First-principles data

According to vdW-DF2, MeCpPtMe3/W(110) (clean surface) (coverage 0.88 × 10¹⁴ cm⁻², molecular state) (remark: partly dissociated, with a bond stretched by over 18%; at best metastable, as a reacted form is lower in r2SCAN+rVV10) has a shortest bond from adsorbate Pt to surface W of 2.67 Å.